Crystal & Space group & System & Functional & Result \\
\hline
marcasite RuP$_2$ & - & point defect $\mathrm{Co_{Ru}}$, 25% Co-doped & GGA-PBEsol & total spin magnetic moment of the cell 0.900 μ_B; maximum local spin moment 0.521 μ_B \\
CuNaSe & P4/nmm & (100) facet, thickness t = 4.0 Å & GGA-PBEsol & ionization energy 2.72 eV \\